DFT results

## LiBeAs (P6$_{3}$mc, no. 186)
PET-MAD-S 1.6 (machine-learned potential) results
remark: without LO-TO splitting
highest zone-center phonon frequency: 517 cm-1